DFT results

We ran MACE-MPA-0 (machine-learned potential) on Mg3Gd2Co2 (C2/m) (remark: without LO-TO splitting) and found that its top optical phonon is 246 cm-1. We ran LDA on Bi2AsSeCl (#119) (at 2 GPa) and found that its volume is 25.7 Å³/atom. We ran LDA on C5H12Cl2N4OZn (P-1) (at 6 GPa) and found that its mean electron mass is 1.92 m_e. We ran HSE06+D3 on C18H8N4O2 (#12) (at 1.5 GPa) and found that its longest distance from C to its first shell of neighbours is 1.476 Å and its change in volume is -7.411 %. When C5H4P2O3Te2 (#2) is calculated with M11, the computed band gap is 6.25 eV. We ran r²SCAN+rVV10 on Pb4Sr2O4BrCl3 (#1) (-1% isotropic strain within the (001) plane) and found that its mean electron mass is 0.56 m_e. We ran MACE-MPA-0 (machine-learned potential) on TiPt2Al (P4/mmm) and found that its bulk modulus is 201 GPa. When Heusler Co2TiGe is calculated with SOGGA, the density of states within about 0.4 eV of the Fermi level is 0.538 states/eV per atom, the spin polarisation near the Fermi level is -2.54 % and the largest spin moment on one atom is 1.009 μB. When InAg2Sc3 (#123) is calculated with BEEF-vdW, the density of states within about 0.2 eV of the Fermi level is 0.976 states/eV per atom, the shear modulus (Hill average) is 30.36 GPa, the Young's modulus (Hill average) is 79.65 GPa, the elastic constant C11 is 93.76 GPa, the elastic constant C12 is 54.86 GPa and the elastic constant C13 is 62.74 GPa. When CrHf4C2N3 (#107) is calculated with PBEsol+DMFT (remark: not the ground state), the largest lasting moment of a d shell in the paramagnet is 2.235 μB and the largest instantaneous moment of a d shell is 2.724 μB. We ran optPBE-vdW on Sn4AgNi2 (#166) and found that its density of states within about 0.2 eV of the Fermi level is 0.428 states/eV per atom. When AgAlGeO4 (I-4) (-2.4% biaxial strain in the (001) plane) is calculated with HLE17, the computed smallest direct gap is 1.706 eV. In experiments on BaTiO3 (tetragonal, P4mm), the smallest direct gap is 3.13 eV (single crystal, 298 K, from k^2 extrapolation, optical absorption edge). When BaTiO3 (Amm2) is calculated with HSE, the computed smallest direct gap is 3.998 eV. When CS2 (carbon disulfide) (#166) is calculated with OFR2, the hole mass (harmonic mean over directions) is 1.416 m_e. When Mg2CaS3 (#12) is calculated with PET-OMAD-S (machine-learned potential), the transverse speed of sound in a polycrystal is 4.065 km/s and the elastic Debye temperature is 502.4 K. When Ag2SbAlTe4 (#5) is calculated with PET-OMat-S (machine-learned potential) (remark: without LO-TO splitting), the top optical phonon is 277 cm-1.